Simulation summary

[HSE06] YMoPb (space group P4/nmm), in the YMoGe lattice: density of states within about 0.2 eV of the Fermi level = 0.620 states/eV per atom
[PBEsol] TaGe (space group P2_13): density of states within about 0.2 eV of the Fermi level = 0.320 states/eV per atom
[LDA] Mg2LaZn2 (space group I4/mmm), -1% biaxial strain in the (110) plane: density of states within about 0.2 eV of the Fermi level = 0.893 states/eV per atom, energy relative to the unstrained cell = 1.519 meV/atom, mean in-plane stress, positive in tension = -1.006 GPa
[HSE06] ScRh2Cu (space group P4/mmm): density of states within about 0.2 eV of the Fermi level = 0.754 states/eV per atom, mean Fermi velocity = 3.796 10⁵ m/s, shear modulus (Hill average) = 58.42 GPa, Young's modulus (Hill average) = 157.1 GPa, elastic constant C11 = 220.3 GPa, elastic constant C12 = 131.3 GPa
[r2SCAN+SOC] In5N2P2As (space group R3m): density of states within about 0.2 eV of the Fermi level = 0.071 states/eV per atom
[PBEsol] Zr2CoNi (space group P2_1/m), +0.5% (001) biaxial strain: density of states within about 0.2 eV of the Fermi level = 0.838 states/eV per atom, energy relative to the unstrained cell = 0.374 meV/atom, mean in-plane stress, positive in tension = 0.785 GPa
[r2SCAN] Nb2Mo3N5 (space group P-6m2): density of states within about 0.2 eV of the Fermi level = 0.397 states/eV per atom
[PBEsol] Ti3C2 (space group R-3m): density of states within about 0.2 eV of the Fermi level = 0.484 states/eV per atom, Drude plasma energy (mean over directions) = 3.155 eV, Drude plasma energy (in the basal plane) = 3.441 eV, Drude plasma energy (along c) = 2.485 eV, resistivity times mean free path, ρλ (mean over directions) = 16.93 10⁻¹⁶ Ω m², resistivity times mean free path, ρλ (in the basal plane) = 14.33 10⁻¹⁶ Ω m²
[LDA] HfNbPtS6 (space group P3m1), in the HfTiPtS6 lattice: density of states within about 0.2 eV of the Fermi level = 0.307 states/eV per atom
[r2SCAN] SrAgSi3 (space group I4mm): density of states within about 0.2 eV of the Fermi level = 0.219 states/eV per atom
[r2SCAN] NbAuAl2 (space group P4/mmm), +2% biaxial strain in the (100) plane, other dimensions held: density of states within about 0.2 eV of the Fermi level = 0.310 states/eV per atom, mean Fermi velocity = 5.128 10⁵ m/s, energy relative to the unstrained cell = 13.09 meV/atom, mean in-plane stress, positive in tension = 6.201 GPa
[PBEsol] YScAl4 (space group F-43m): density of states within about 0.2 eV of the Fermi level = 0.643 states/eV per atom, shear modulus (Hill average) = 64.60 GPa, Young's modulus (Hill average) = 155.7 GPa, elastic constant C11 = 185.4 GPa, elastic constant C12 = 39.31 GPa, elastic constant C44 = 59.49 GPa
[PBEsol] YPt3P (space group P4mm): density of states within about 0.2 eV of the Fermi level = 0.450 states/eV per atom, shear modulus (Hill average) = 76.03 GPa, Young's modulus (Hill average) = 201.2 GPa, elastic constant C11 = 264.4 GPa, elastic constant C12 = 145.7 GPa, elastic constant C13 = 141.1 GPa
[LDA (VWN)] ordered PdAl0.5Ga0.5 (space group P4/mmm): density of states within about 0.2 eV of the Fermi level = 0.351 states/eV per atom, mean Fermi velocity = 8.742 10⁵ m/s
[r2SCAN] Pd5Pb (space group R32): density of states within about 0.2 eV of the Fermi level = 0.647 states/eV per atom
[LDA (VWN)] Mo3Ru (space group P4/mmm), in the Ta3Ru lattice: density of states within about 0.2 eV of the Fermi level = 1.315 states/eV per atom, mean Fermi velocity = 3.019 10⁵ m/s